Computed values

amorphous HfO2 surface with an OH density of 6.7 nm⁻², reaction O-H* + ZnEt2 → O-ZnEt* + C2H6 (ZnEt2 = diethylzinc) at a full inhibitor layer of (dimethylamino)trimethylsilane (bound by SiMe3(NMe2) + H* → SiC3H9* + C2H7N; 2.5 per nm²), less one molecule per cell,, 1.19 nm² slab cell, gas phase at 10 Pa | transition-state theory on ωB97M-V//r2SCAN+rVV10 (remark: not checked against measurements; one patch of a glass that a learned potential made; with estimated vibrations) | Arrhenius parameter E_a for the rate constant from the adsorbed state at 250 °C: 0.47 eV | log10(k/s⁻¹) from the adsorbed state at 250 °C: 8.7 | log k_b (base 10, backward reaction, s⁻¹) at 250 °C: -2.4 | E_A (Arrhenius) for volatile product desorption at 250 °C: 0.31 eV | common logarithm of k_des in s⁻¹ for the volatile product at 250 °C: 11.6 | log10 of the reaction probability at 250 °C: -0.1
clean TiN(100), (1,3-cyclohexadiene)(p-cymene)ruthenium adsorbed, 1.16 nm² of surface per supercell | optB88-vdW//r2SCAN+rVV10 (remark: not checked against measurements; crowded by its periodic images; the adsorbed molecule has a nearly broken bond) | adsorption energy for molecular (undissociated) adsorption, negative if favourable: -1.50 eV
W(110), with half a layer of O in threefold hollows (2×1), tricarbonyl(trimethylenemethane)ruthenium adsorbed, 1.13 nm² cell, gas at 10 Pa | transition-state theory on r2SCAN+rVV10 (remark: not checked against measurements; a bond of the adsorbed molecule is much longer than in the gas; a lower, reacted state exists) | log10 of the equilibrium fractional coverage by the intact molecule at 250 °C, ignoring reactions: -4.5
amorphous SiO2 surface with an OH density of 4.1 nm⁻², reaction Ru(tmm)(CO)3 → Ru(tmm)(CO)2* + CO (Ru(tmm)(CO)3 = tricarbonyl(trimethylenemethane)ruthenium) at a full inhibitor layer of octylphosphonic acid (bound by OctPO3H2 + OH* → PC8H18O3* + H2O; 4.1 per nm²), less one molecule per cell,, 1.45 nm² of surface per supercell | rev-vdW-DF2//r2SCAN+rVV10 (remark: not checked against measurements; a higher saddle may lie on the way; from a constrained structure, not a true saddle; one patch of a glass that a learned potential made; the reference layer relaxed to a lower form; the slab has a lower form) | energy of the transition state with respect to the separated reactants: 2.02 eV | activation barrier from the adsorbed state: 2.54 eV | ΔE‡ shift of the TS level by the inhibitor (inhibited − uninhibited, best site on each): 0.94 eV
bare Cu(111) surface, HfCl4 adsorbed on a full inhibitor layer of butanoic acid (bound by nPrCOOH → C4H7O2* + ½ H2; 6.1 per nm²), 1.48 nm² slab cell, gas phase at 10 Pa | transition-state theory on optB88-vdW//r2SCAN+rVV10 (remark: not checked against measurements; with estimated vibrations) | log10 of the equilibrium fractional coverage by the intact molecule at 250 °C, ignoring reactions: -8.6
bare Ru(0001) surface, reaction C5H9O2* + H2 → tBuCOOH + H* at a full inhibitor layer of pivalic acid (bound by tBuCOOH → C5H9O2* + ½ H2; 3.8 per nm²), 1.57 nm² slab cell, gas phase at 10 Pa | transition-state theory on r2SCAN+rVV10 (remark: this method missed its lab check on layers' densities and losses) | log k_b (base 10, backward reaction, s⁻¹) at 250 °C: 10.1 | E_A (Arrhenius) for volatile product desorption at 250 °C: 1.13 eV | log10 of the prefactor of desorption of the gaseous product in s⁻¹ at 250 °C: 18.9 | common logarithm of k_des in s⁻¹ for the volatile product at 250 °C: 8.1 | log10 of the reaction probability at 250 °C: -5.3